Simulation summary

| formula | symmetry | system | theory | isotropic ¹⁷O hyperfine coupling a [MHz] | axial ¹⁷O hyperfine coupling b (A∥ = a + 2b) [MHz] | quadrupole coupling eQVzz/h of ¹⁷O [MHz] | net spin on the atom (in its Voronoi cell) [electrons] |
|---|---|---|---|---|---|---|---|
| baddeleyite-type hafnium oxide | - | defect pair of Ta on the Hf site and La on the Hf site, charge -1, spin 1/2, about C1 symmetry, nucleus: O with 1 Hf at 2.01 Å, 1 Ta at 2.02 Å and 1 La at 2.40 Å, 2.02 Å from the atom with the most spin | PBEsol on HSE06 geometries | 4.97 | -2.90 | -1.85 | 0.038 |
| baddeleyite (zirconia) | - | defect pair of Ca on the Zr site and C on the O site, charge -1, spin 1/2, on the O site with 3 Zr at a mean 2.09 Å, about C1 symmetry, nucleus: O with 3 Zr at 2.06 to 2.10 Å, 2.77 Å from the atom with the most spin | DD-PBE0 on HSE06 geometries | -12.5 | -4.45 | -0.80 | 0.029 |
| alpha-Al2O3 | R-3c | C on O's site next to C on O's site, charge +1, spin 1/2, about C1 symmetry, nucleus: O with 4 Al at 1.84 to 1.98 Å, 3.74 Å from the atom with the most spin | DD-PBE0 on HSE06 geometries | -16.8 | -3.18 | 2.64 | 0.020 |